## SiO2 (amorphous, F coverage 4.1 nm⁻²), etch step (*O)2SiF2 + HF(g) + HF(g) → (*O)SiF3 + *OH + HF(g) (HF breaking the Si-O back bond, with a second HF as the proton's relay; once the site has reacted with 1 HF), site: Si, initial bonds: F 1.56 Å, F 1.57 Å, O 1.60 Å, O 1.60 Å, bond broken: 1.60 Å, cell area: 1.45 nm²
r2SCAN+rVV10 results
remark: this method missed its lab check on barriers; a higher saddle may lie on the way; one patch of a glass that a learned potential made; one site of one small amorphous model; the surface is metastable, as it has a lower form
energy barrier from the adsorbed reactants to the transition state: 0.87 eV
energy of the transition state with respect to the infinitely separated reactants: -0.13 eV
reverse barrier height measured from the adsorbed product state: 1.02 eV